First-principles data

r2SCAN with HSE06 band edges predicts that Sn substituting for As in luzonite Ga₃AlAs₄ (P4̄3m, no. 215) (alloy with ordered site occupancies) (remark: unreliable, as a larger cell changes the relaxation energy greatly; this method missed its lab check on levels) has a structural relaxation energy after a defect of charge 0 captures an electron of 0.21 eV and a mean phonon energy E_ph for capture of an electron by the 0 charge state of 32 meV.

HSE06 gives Al substituting for Si adjacent to an interstitial H atom in beta-silicon nitride (total spin moment of 0 μB in the 0 charge state and 1 μB in the -1 charge state, with a metastable structure in the 0 charge state) (remark: a lower electronic state was found; one charge is never the lowest (negative U); from an extrapolated curve; such values missed their lab check) a reorganization energy in charge state -1, from the optimized geometry of charge state 0 of 2.39 eV.

DD-r2SCAN gives Au on C's site in C (Fd-3m) (net spin 1 μB at charge +2 and 2 μB at charge +1) (remark: the spin is unsure; such values missed their lab check) a reorganization energy in charge state +2, from the optimized geometry of charge state +1 of 0.21 eV, a Huang–Rhys factor in charge state +2, starting from the geometry of charge state +1 of 6.9, a 1D effective phonon energy ħΩ, charge +2, +2/+1 CCD of 30 meV, a reorganization energy in charge state +1, from the optimized geometry of charge state +2 of 0.19 eV, a Huang–Rhys factor in charge state +1, starting from the geometry of charge state +2 of 6.4 and a 1D effective phonon energy ħΩ, charge +1, +2/+1 CCD of 30 meV.

HSE06 gives a Ga-on-Zn antisite adjacent to a Zn vacancy defect in InGaZnO₄ (IGZO) (P2/m, no. 10) (cation-ordered structure, total magnetic moment 1 μB for q = 0 and 0 μB for q = -1) (remark: one charge is never the lowest (negative U); such values missed their lab check) a reorganization energy in charge state 0, from the optimized geometry of charge state -1 of 0.83 eV, a Huang–Rhys factor in charge state 0, starting from the geometry of charge state -1 of 24, a 1D effective phonon energy ħΩ, charge 0, 0/-1 CCD of 28 meV, a reorganization energy in charge state -1, from the optimized geometry of charge state 0 of 1.12 eV, a Huang–Rhys factor in charge state -1, starting from the geometry of charge state 0 of 30 and a 1D effective phonon energy ħΩ, charge -1, 0/-1 CCD of 33 meV.

r²SCAN gives Se substituting for O in monoclinic gallium oxide (O site with Ga coordination number 3 and average bond distance 1.91 Å, supercell moment 0 μB for charge +4, 1 μB for charge +3, metastable atomic arrangement for charge +4) (remark: it has rearranged away from the named sites; one charge is never the lowest (negative U); an unsure charge correction; from an extrapolated curve; such values missed their lab check) a reorganization energy in charge state +4, from the optimized geometry of charge state +3 of 1.85 eV and a Huang–Rhys factor in charge state +4, starting from the geometry of charge state +3 of 39.

r²SCAN gives a Zn vacancy defect in sphalerite zinc selenide (total spin moment of 0 μB in the 0 charge state and 1 μB in the -1 charge state, with a metastable structure in the -1 charge state) (remark: the spin is unsure; one charge would lose its carrier to a band; from an extrapolated curve; such values missed their lab check) a reorganization energy in charge state 0, from the optimized geometry of charge state -1 of 1.27 eV.

DD-r2SCAN gives C substituting for O adjacent to an interstitial H atom in α-alumina (spin magnetic moments of 1 and 0 μB in charge states -2 and -3, respectively) (remark: one charge is never the lowest (negative U); the pair isn't bound at some charges; such values missed their lab check) a reorganization energy in charge state -2, from the optimized geometry of charge state -3 of 2.34 eV, a Huang–Rhys factor in charge state -2, starting from the geometry of charge state -3 of 41, a 1D effective phonon energy ħΩ, charge -2, -2/-3 CCD of 52 meV, a reorganization energy in charge state -3, from the optimized geometry of charge state -2 of 2.61 eV, a Huang–Rhys factor in charge state -3, starting from the geometry of charge state -2 of 47 and a 1D effective phonon energy ħΩ, charge -3, -2/-3 CCD of 51 meV.

HSE06 gives the O self-interstitial in HfZrO₄ (HZO) (Pc, no. 7) (spin magnetic moments of 1 and 0 μB in charge states +1 and 0, respectively) (remark: one charge is never the lowest (negative U); such values missed their lab check) a reorganization energy in charge state +1, from the optimized geometry of charge state 0 of 1.05 eV, a Huang–Rhys factor in charge state +1, starting from the geometry of charge state 0 of 27, a 1D effective phonon energy ħΩ, charge +1, +1/0 CCD of 33 meV, a reorganization energy in charge state 0, from the optimized geometry of charge state +1 of 1.33 eV, a Huang–Rhys factor in charge state 0, starting from the geometry of charge state +1 of 33 and a 1D effective phonon energy ħΩ, charge 0, +1/0 CCD of 35 meV.